DFT results

near-interfacial V_O defect containing 2 added H atoms, a-Al2O3 on a-InGa3Zn2O8, 0.4 Å deep in a-Al2O3, measured from interface 2 | TASK (remark: one site in one model; the passivant doesn't stay bonded at the defect; includes a wider rearrangement of the stack; an unsure charge correction; the same calculation in HSE06 missed its lab check) | thermodynamic transition level ε(+4/+2) relative to the valence band maximum of amorphous InGa3Zn2O8 1.69 eV
a Ga vacancy with added 3 H near the interface of amorphous HfO2 on amorphous InGa3Zn2O8, 3.0 Å into the amorphous InGa3Zn2O8 from interface 1 | r2SCAN meta-GGA (remark: one site in one model; a metastable level in HSE06; includes a wider rearrangement of the stack; an unsure charge correction; the same calculation in HSE06 missed its lab check) | thermodynamic transition level ε(+3/+2) relative to the valence band maximum of amorphous InGa3Zn2O8 0.95 eV | thermodynamic transition level ε(+2/0) relative to the valence band maximum of amorphous InGa3Zn2O8 0.50 eV